Calculated properties

According to mBEEF, a (11-20) slab of 6R-CaSi2 (thickness t = 7.7 Å) has a work function of 3.66 eV.
According to HSEsol+SOC, a (100) slab of Co2La2Mg [P4/mbm] (thickness t = 10.9 Å) has a work function of 2.18 eV.
At the GGA-PBEsol level, the (111) surface of Mn8N [Fm-3m] (12.4 Å film) (remark: doubtful) shows a work function of 5.19 eV.
At the HSE level, the (100) surface of Mn2CoAl2B2 [Cmmm] (4.3 Å film) shows a work function of 4.36 eV.
At the r²SCAN level, a (001) slab of Mo3W4 [C2/m] (thickness t = 5.2 Å) shows a work function of 3.99 eV.
At the r²SCAN level, a (110) slab of Al5Ni2Pt2Ru [P4mm] (thickness t = 4.2 Å) shows a work function of 4.92 eV.
According to r2SCAN+SOC, a (11-20) slab of AlAg6 [R-3] (thickness t = 3.8 Å) has a work function of 4.34 eV.
At the optB88-vdW level, a (001) slab of AlHf8 [I4/mmm] (thickness t = 4.3 Å) shows a work function of 3.39 eV.
At the GGA-PBEsol level, a (001) slab of MnSb2 [Pa-3] (thickness t = 12.9 Å) shows a work function of 4.22 eV.
At the r²SCAN level, a (101) slab of ordered Ba0.5Ca0.5 [P4/nmm] (thickness t = 8.3 Å) shows a work function of 2.56 eV.
According to BEEF-vdW, a (10-10) slab of ZnPd6La2 [P-3m1] (thickness t = 9.9 Å) (remark: doubtful) has a work function of 3.51 eV.
According to HISS, a (10-10) slab of Al6RuSi2 [P-62m] (thickness t = 5.8 Å) has a work function of 3.99 eV.
According to LDA, the (100) surface of InGa2Sn [P4/nmm] (9.8 Å film) has a work function of 4.14 eV.
At the GGA-PBEsol level, a (110) slab of α-ZrSi (thickness t = 8.3 Å) shows a work function of 3.98 eV.
At the GGA-PBEsol level, a (100) slab of Cu4Pt2Co [Immm] (thickness t = 5.3 Å) shows a work function of 4.76 eV.
According to LDA, a (11-20) slab of Al2CuTi [R-3m] (thickness t = 7.1 Å) has a work function of 4.00 eV.
According to HSE, the (11-20) surface of MnCo3 [P-6m2] (6.1 Å film) (remark: doubtful: the cells may differ in a second way, such as a distortion that only some of them made, so their differences needn't come from the stated change) has a work function of 3.98 eV.
According to GGA-PBEsol, a (100) slab of Cu4Ag2Ni [I4mm] (thickness t = 6.9 Å) (remark: doubtful: the cells may differ in a second way, such as a distortion that only some of them made, so their differences needn't come from the stated change) has a work function of 4.41 eV.
At the GGA-PBEsol level, a (001) slab of Rh4Fe [I4/mmm] (thickness t = 9.2 Å) (remark: not the ground state) shows a work function of 5.30 eV.
At the BEEF-vdW level, a (110) slab of PdPt2Co [P4/mmm] (thickness t = 7.6 Å) shows a work function of 5.36 eV.
According to r2SCAN+SOC, a (100) slab of Pt2LaB2C [I4/mmm] (thickness t = 3.8 Å) has a work function of 3.96 eV.
According to r2SCAN+SOC, a (010) slab of RhIrW [P21/m] (thickness t = 8.7 Å) has a work function of 5.12 eV.
According to TASK, the (100) surface of LiO2 [Pbca] (7.7 Å film) has a work function of 5.44 eV.
At the GGA-PBEsol level, a (001) slab of CoMoGe [Pnma] (thickness t = 6.9 Å) shows a work function of 4.40 eV.
At the HSE level, the (110) surface of Mg4IrCu [P4/mmm] (9.1 Å film) shows a work function of 4.02 eV.
According to HSE, a (010) slab of Mo3W2V3 [Immm] (thickness t = 4.4 Å) has a work function of 4.64 eV.
At the GGA-PBEsol level, a (001) slab of TaGe [P213] (thickness t = 5.1 Å) shows a work function of 4.09 eV.
At the r2SCAN+rVV10 level, a (110) slab of AlCoRuTi [F-43m] (thickness t = 4.2 Å) shows a work function of 4.66 eV.
At the HSE level, a (001) slab of AlMo [Fd-3m] (thickness t = 7.7 Å) shows a work function of 4.04 eV.
According to r²SCAN, a (100) slab of CoLaGeN [P4/nmm] (thickness t = 3.8 Å) has a work function of 2.96 eV.
According to r²SCAN, a (100) slab of Co5Fe2Ti [I4/mmm] (thickness t = 9.6 Å) (remark: doubtful) has a work function of 4.69 eV.
At the vdW-DF3-opt1 level, a (110) slab of W2VSi6 [I4/mmm] (thickness t = 6.7 Å) shows a work function of 4.44 eV.